DFT results

crystal	case	method	remark	result
bare NiAl(110)	F atom (in CF2; bonded to C; one of 2 alike) of reacted CF3 (split into CF2 (on Ni) and F (on Al)), coverage 1.08 per nm²	r2SCAN+rVV10	other products may be lower	bond length d(F-C) 1.31 Å; vertical distance above the highest heavy atom of the adsorbate-free surface 2.6 Å
(101) face of alpha-cristobalite (SiO2) bearing 4.9 silicon-bonded CH3 groups per square nanometer	F atom (bonded to C of the surface) of reacted ClF3 (split into ClF (with no bond to the surface), CH3F (with CH3 from the slab, with no bond to the surface) and F (on Si)), areal coverage of 0.61 per square nanometer	r2SCAN+rVV10	other products may be lower	F–C bond length to the surface 1.39 Å; vertical distance above the highest heavy atom of the adsorbate-free surface 1.2 Å
bare Mo(110) slab	F atom (bonded to C; one of 3 alike) of intact adsorbed CF3COOH, areal coverage of 0.89 per square nanometer	r2SCAN+rVV10	-	bond length d(F-C) 1.34 Å; vertical distance above the highest heavy atom of the adsorbate-free surface 3.6 Å
bare a-InGaZnO4	F atom (in CF; bonded to C) of reacted CF2 (split into CF (on Ga and O) and F (on Ga and Zn)), areal coverage of 0.86 per square nanometer	r2SCAN+rVV10	one small patch, and a learned potential made the glass; other products may be lower	bond length d(F-C) 1.32 Å; vertical distance above the highest heavy atom of the adsorbate-free surface 1.1 Å
clean α-Al2O3(0001)	F atom (in C2F3O2; bonded to C; one of 2 alike) of reacted CF3COOH (split into C2F3O2 (on Al) and H (on O)), areal coverage of 0.73 per square nanometer	r2SCAN+rVV10	other products may be lower	bond length d(F-C) 1.31 Å; vertical distance above the highest heavy atom of the adsorbate-free surface 2.6 Å
clean (100)-oriented TiN surface	F atom (bonded to C, and to Ti of the surface; one of 2 alike) of intact adsorbed CF3COOH, areal coverage of 0.86 per square nanometer	r2SCAN+rVV10	at best metastable, as a reacted form is lower	bond length d(F-C) 1.37 Å; F–Ti bond length to the surface 2.53 Å; vertical distance above the highest heavy atom of the adsorbate-free surface 2.3 Å
4H-carborundum	vanadium on the Si site next to an interstitial F atom, 4H polytype, charge state +1, point group Cs	RPBE at r2SCAN's lattice	further local modes may be missing	F–C bond length at the defect 1.467 Å
hydroxylated (-111) surface of monoclinic HfO2 with 2.3 terminal and 2.3 bridging OH groups per nm²	F atom (bonded to C; one of 5 alike) of intact adsorbed hexafluoroacetylacetone (enol), areal coverage of 0.76 per square nanometer	r2SCAN+rVV10	at best metastable, as a reacted form is lower; a bond of the surface opens	bond length d(F-C) 1.35 Å; vertical distance above the highest heavy atom of the adsorbate-free surface 2.8 Å